DFT results

At the r²SCAN level, C40 tantalum disilicide (remark: doubtful: it includes the strain energy of another functional's geometry) shows a formation energy of -0.5 eV/atom. Experiment gives it a formation enthalpy of -119.2 kJ/mol (hexagonal).
At the GGA-PBE level, a two-dimensional crystal of WMo2S3Te3 shows a formation energy of -0.5 eV/atom.
According to GGA-PBE, WHfN2 (space group P-6, no. 174) has a formation energy of -1.0 eV/atom.
At the DFT-LDA level, SnPbGe2Bi4Te10 (space group P1) (remark: doubtful: it includes the strain energy of another functional's geometry) shows a formation energy of -0.1 eV/atom.